- carbon (Fd-3m), cleavage fracture on (310) planes: r2SCAN (remark: this method missed its lab check; leaves out plastic flow and lattice trapping) Griffith mode-I fracture toughness (lowest over the crack front's directions) 3.72 MPa m^0.5, Griffith mode-I fracture toughness (highest over the crack front's directions) 3.76 MPa m^0.5
- lead telluride (Fm-3m), cleavage fracture on (111) planes: r2SCAN (remark: this method missed its lab check; may depend on the slab's thickness; leaves out plastic flow and lattice trapping) Griffith mode-I fracture toughness (lowest over the crack front's directions) 0.204 MPa m^0.5, Griffith mode-I fracture toughness (highest over the crack front's directions) 0.206 MPa m^0.5
- aluminum nitride (F-43m), cleavage fracture on (100) planes: r2SCAN (remark: this method missed its lab check; may depend on the slab's thickness; leaves out plastic flow and lattice trapping) Griffith mode-I fracture toughness (lowest over the crack front's directions) 1.57 MPa m^0.5, Griffith mode-I fracture toughness (highest over the crack front's directions) 1.64 MPa m^0.5